First-principles data

We ran DFT (r2SCAN) on B4 O12 Sr2 Ti1 Zr1 (space group P-1) and found that its magnetization M is 0.0 μB per atom.

We ran DFT (r2SCAN) on H6 Ho1 Mg1 Ru1 (space group F-43m) (remark: 4f moments left out) and found that its magnetization M is 0.0 μB per atom.

When Ga2 Ge1 S1 (space group I-42d) is calculated with r2SCANh, the magnetization M is 0.0 μB per atom.

When Cr1 O6 V2 Zr1 (space group R3) is calculated with DFT (r2SCAN) (remark: the magnetic order is undecided), the magnetization M is 0.0 μB per atom.

When Cu1 Hf1 Te3 Tl1 (space group Cmcm) is calculated with r2SCAN+rVV10, the magnetization M is 0.0 μB per atom.

We ran DFT (r2SCAN) on O4 Si1 V1 (space group Cmcm) and found that its magnetization M is 0.0 μB per atom.

When O7 Pd2 Tb2 (space group Fd-3m) is calculated with hybrid DFT (HSE06) (remark: 4f moments left out), the magnetization M is 0.0 μB per atom.

We ran r2SCAN+rVV10 on Ac8 O3 Sn4 (space group Pmm2) and found that its magnetization M is 0.0 μB per atom.

When Ca3Al2Ge2 (space group Immm) is calculated with DFT (r2SCAN), the magnetization M is 0.0 μB per atom.

When trigonal zirconium tungstate is calculated with DFT (r2SCAN), the magnetization M is 0.0 μB per atom.

We ran r2SCAN+rVV10 on Mg1 Sb2 Te4 (space group R-3m) and found that its magnetization M is 0.0 μB per atom.

We ran B3LYP on BaAu2O4 (space group I41/a) and found that its magnetization M is 0.0 μB per atom.

When In2AlO2 (space group P-3m1) is calculated with DFT (r2SCAN), the magnetization M is 0.0 μB per atom.

When C4 Nb1 Re1 Zr2 (space group P6<sub>3</sub>/mmc) is calculated with DFT (r2SCAN), the magnetization M is 0.0 μB per atom.

When Ag1 In4 Se5 (space group I4/m) is calculated with DFT (r2SCAN), the magnetization M is 0.0 μB per atom.

We ran optB86b-vdW on AuGe2 (space group Pbca) and found that its magnetization M is 0.0 μB per atom.

We ran DFT (r2SCAN) on Ca1 O12 Pd3 Ti4 (space group Im-3) and found that its magnetization M is 0.0 μB per atom.

When Au1 Bi1 Na4 (space group I4<sub>1</sub>/amd) is calculated with DFT (r2SCAN), the magnetization M is 0.0 μB per atom.

When Ga1 Nb2 Si3 (space group Amm2) is calculated with DFT (r2SCAN), the magnetization M is 0.0 μB per atom.

When B4 Li2 Mg1 (space group R-3m) is calculated with rev-vdW-DF2, the magnetization M is 0.0 μB per atom.

We ran DFT (r2SCAN) on F1 La1 N1 (space group C2/m) and found that its magnetization M is 0.0 μB per atom.

When PbV2O5 (space group Pmmn) is calculated with r2SCAN+U, the magnetization M is 0.0 μB per atom.

We ran DFT-PBEsol on Y2Cu3Ga5 (space group P4mm) and found that its magnetization M is 0.0 μB per atom.

When Al2 As1 Ge1 K1 (space group P3m1) is calculated with r2SCAN+rVV10, the magnetization M is 0.0 μB per atom.

We ran DFT (r2SCAN) on Re2 Ta2 V1 (space group I4/mmm) and found that its magnetization M is 0.0 μB per atom.

We ran r2SCAN+D4 on Pt2 Sb1 Te2 (space group P6<sub>3</sub>/mmc) and found that its magnetization M is 0.0 μB per atom.

When As1 Ge3 P1 (space group C2/m) is calculated with hybrid DFT (HSE06), the magnetization M is 0.0 μB per atom.

When LaAgSn2(P2S6)2 (space group P1) is calculated with DFT (r2SCAN), the magnetization M is 0.0 μB per atom.

When As2 Ni1 Rb2 (space group Cmcm) is calculated with r2SCAN+rVV10, the magnetization M is 0.0 μB per atom.

When Ga1 P1 Si2 (space group R3m) is calculated with DFT (r2SCAN), the magnetization M is 0.0 μB per atom.

When Ni5Sb4Se (space group P63/mmc) is calculated with DFT (r2SCAN), the magnetization M is 0.0 μB per atom.

We ran DFT (r2SCAN) on Li2 S9 Zr7 (space group P-31m) and found that its magnetization M is 0.0 μB per atom.